Q: What does PET-OMAD-S (machine-learned potential) give for SnHgS2 (P-3m1)?
A: The formation energy is -0.3 eV/atom.

Task: estimate the r²SCAN+D3(BJ) result for magnesium ruthenium hydride (Mg$_2$RuH$_6$) (Fm$\bar{3}$m).
Answer: lowest optical phonon at the zone centre (negative if imaginary) -179.1 cm⁻¹, mean electronic relative permittivity 4.846, long-wavelength refractive index (mean over directions) 2.201 and birefringence (extraordinary less ordinary index) 0.000

Task: estimate the HISS result for intermetallic TiIrRuSn (I$\bar{4}$m2).
Answer: volume 15 Å³/atom

Task: estimate the LDA result for LiRuCl6 (P-1).
Answer: magnetic moment 0.0 μB/atom